Computed values

Calculations on an In atom (neighbours O at 2.05, 2.08, 2.11, 2.19 and 2.27 Å; nearest metal Ga at 2.92 Å; 3.87 Å from the defect) at an O vacancy (charge +1; the missing O was bonded to 3 Ga; nearest metals Ga at 1.8 Å, Ga at 2.0 Å, Ga at 2.2 Å, Ga at 3.1 Å and Zn at 3.1 Å) in amorphous indium gallium zinc oxide with an atomic ratio of In:Ga:Zn = 1:4:1 with LAK on r2SCAN geometries (remark: not checked against measurements; a learned potential made the glass; it may ionize in a larger cell; the isotropic part lacks core polarization; this form is never the stable one in HSE06) yield an isotropic hyperfine interaction with the indium-115 nucleus of 171 MHz, a smallest-magnitude eigenvalue of the In-115 hyperfine matrix of 168 MHz, a middle eigenvalue of the In-115 hyperfine matrix (ordered by magnitude) of 168 MHz and a strongest principal hyperfine coupling to the indium-115 nucleus of 175 MHz.
Calculations on the reaction [C2H3O2]* + HfCl4 → Cl* + [C2H3O2]HfCl3 at a full inhibitor layer of acetic acid (bound by AcOH + OH* → C2H3O2* + H2O; 3.4 per nm²) on a-SiO₂ (4.1 OH/nm²) (1.45 nm² cell) with optB88-vdW//r2SCAN+rVV10 (remark: not checked against measurements; one patch of a glass that a learned potential made; the separated products may be too high; the slab has a lower form) yield a reaction energy to the fully separated products, referenced to the separated reactants of 0.15 eV.
With ωB97X-D3(BJ), we obtain for gaseous Mo(N(CH3)2)3(CH3O) a dipole moment μ of 1.34 D.
Calculations on gaseous HI (name: hydrogen iodide) with PBE0-D3(BJ)//ωB97X-D3(BJ) (remark: not checked against measurements) yield an ionization energy (adiabatic) of 10.24 eV, an EA_ad (anion is a loosely bound fragment complex) of 0.26 eV and a vertical detachment energy of the anion (weakly bound fragments) of 2.24 eV.
With r2SCAN-D4/SMD//B3LYP-D4, we obtain for Si–N bond cleavage in Si(CH₃)₂(NH₂)-NHSiH₃ (a cluster model of SiCN) by HF₂⁻ in aqueous solution (3 further explicit waters, etchant at 1 mol/L, associative path) (remark: this method missed its lab check) a complexation free energy at 25 °C (reactant complex minus separated reactants) of 7.3 kJ mol⁻¹, a first transition-state free energy referenced to the reactants at infinite separation (silicon–fluorine bond formation, 25 °C) of 48.1 kJ mol⁻¹, a G_rel of the 1st intermediate (adduct, T = 25 °C, referenced to separated reactants) of -15.3 kJ mol⁻¹, a Gibbs free energy of the second intermediate (adduct) relative to the separated reactants at 25 °C of 54.3 kJ mol⁻¹ and a ΔG of the product complex vs. separated reactants (25 °C) of -21.6 kJ mol⁻¹.
Calculations on an O atom (bonded to 3 Ga; 2.76 Å from the defect) at an O vacancy (charge 0; the missing O was bonded to 1 In and 2 Ga; nearest metals Ga at 1.6 Å, In at 1.7 Å, Ga at 2.5 Å, Zn at 3.0 Å and Ga at 3.5 Å) in low-density amorphous structure of InGaZnO₄ at 5.53 grams per cubic centimetre with LAK on r2SCAN geometries (remark: such values missed their lab check; a learned potential made the glass) yield a C_Q(¹⁷O) of 4.64 MHz.
With scalar-relativistic r2SCAN, we obtain for an isolated Ti⁰–Hf⁰ atom pair (lowest electronic state found, the interaction energy over the bare nuclei's repulsion) (remark: not checked against measurements; r2SCAN's free Ti atom has a configuration that isn't the lowest in CCSD(T); lacks spin-orbit coupling, which matters here) a Coulomb screening function at an internuclear distance of 1 Å of 0.00560, a Coulomb screening function at an internuclear distance of 1.1 Å of 0.00380, a Coulomb screening function at an internuclear distance of 1.2 Å of 0.00257, a Coulomb screening function at an internuclear distance of 1.3 Å of 0.00167, a Coulomb screening function at an internuclear distance of 1.4 Å of 0.00104 and a Coulomb screening function at an internuclear distance of 1.5 Å of 0.000604.
Calculations on lone Ga atom on a substrate-free h-BN monolayer with a four-atom hole left by taking out one B and its three nearest neighbours with HSE06+rVV10 on r2SCAN+rVV10 geometries (remark: the same calculation in r2SCAN+rVV10 missed its lab check) yield a binding energy at the most stable site, relative to the free atom (positive = bound) of 1.15 eV and a most favourable site energy, adatom on the perfect sheet taken as zero of -0.84 eV.
With DFT (PBEsol), we obtain for the 180° DW on (110) in o-HfO₂ (Pca21) (with the tetragonal pattern kept and the polar layers in register) (remark: not checked against measurements) a DW energy of 363.9 mJ/m², an Em of the whole wall for one step, with O retained in its cation tetrahedron of 78.3 mJ/m² and a change in polarization across the wall, with oxygen staying in its cation tetrahedron of 108.7 μC cm⁻².
Calculations on the reaction Rh(CH3NC(CH2)NCH3)(CO)2* → Rh(CO)2* + CH3NC(CH2)NCH3* on Si-terminated MnP-type RhSi(011) (axes b < a < c) with harmonic transition-state theory on r2SCAN+rVV10//rev-vdW-DF2 (remark: the same calculation in rev-vdW-DF2 missed its lab check on barriers) yield a log10(kf/s⁻¹) at 200 °C of 9.8, a log10(kf/s⁻¹) at 300 °C of 10.4, a log10(kf/s⁻¹) at 400 °C of 10.8 and a log10 of the reverse rate constant in s⁻¹ at 300 °C, per site at unit coverages of 7.6.
Calculations on Fe on Zr's site in monoclinic ZrO2 [P21/c] (in its lowest form at each charge) with hybrid DFT (HSE06) (remark: the spin is unsure; the supercell may bias an open shell's anisotropy; not checked against measurements) yield a (0/-1) charge transition level above the VBM at -1.5% hydrostatic volume change of 0.819 eV, a (0/-1) charge transition level above the VBM at +1.5% hydrostatic volume change of 0.796 eV, a defect level E(0/-1) − Ev, (001) biaxial strain of -2% of 1.021 eV, a defect level E(0/-1) − Ev, (001) biaxial strain of +2% of 0.701 eV, an ε(0/-1) − E_VBM under [100] uniaxial stress at -1% strain of 0.837 eV and an ε(0/-1) − E_VBM under [100] uniaxial stress at +1% strain of 0.762 eV.
With DFT (PBEsol), we obtain for (Li, In)-codoped ZnO in the rocksalt structure (8.33% and 8.33% of cation sites, respectively) (stress-free, one quasi-random Zn40Li4In4O48 cell) (remark: not checked against measurements) an a-axis lattice constant of 4.290 Å.
Calculations on an antiparallel bilayer of SnS2 sliding from AbC AcB to AbC BaC stacking (under a vertical pressure of 8 GPa, sites lettered from the bottom, anions in capitals) with r2SCAN+rVV10 (remark: this method missed its lab check) yield a shear domain wall thickness in the FK model of 1.71 nm.
Calculations on the etch step *Ti + *NH2 + HBr(g) → *Ti-Br + NH3(g) (HBr turning NH2 into NH3; once the site has reacted with 2 HBr) on bare (100) facet of TiN (1.16 nm² cell) with r2SCAN+rVV10 yield a Bader charge of the reacting N atom at the transition state of -1.37 e, a Bader charge of the reacting Br atom at the transition state of -0.30 e and a Bader charge of the reacting H atom at the transition state of 0.26 e.
Calculations on the reaction [CH3O3S]* + HfCl4 → Cl* + [CH3O3S]HfCl3 at a full inhibitor layer of methanesulfonic acid (bound by MeSO3H + NH2* → CH3SO3* + NH3; 3.4 per nm²) on NH₂/NH-terminated amorphous Si₃N₄ (4.3 NH₂/nm², 4.3 NH/nm²) (1.16 nm² cell, gas at 10 Pa) with transition-state theory on ωB97M-V//r2SCAN+rVV10 (remark: not checked against measurements; its edge-sharing tetrahedra may be unusually reactive; one patch of a glass that a learned potential made; the slab has a lower form; with estimated vibrations) yield an Arrhenius activation energy for product desorption into the gas phase at 250 °C of 1.14 eV and a log10 of the first-order rate constant for desorption of the gaseous product in s⁻¹ at 250 °C of 8.4.
Calculations on HfO₂ (polar orthorhombic Pca2₁) doped with La on 6.25% of the cation sublattice and charge-balanced by vacancies on 1.56% of O sites ((001) film at -3% biaxial strain, one quasi-random Hf30La2O63 cell) with DFT (LDA) (remark: not checked against measurements) yield an average low-frequency dielectric constant at constant strain of 21.1, a through-thickness static dielectric constant at fixed strain of 23.2, a mean optical dielectric constant of 5.19, an εaa(0) at fixed strain, a being the long axis of 18.4, a static dielectric constant along b at fixed strain of 21.6 and a κ along the polar axis c (static, fixed strain) of 23.2.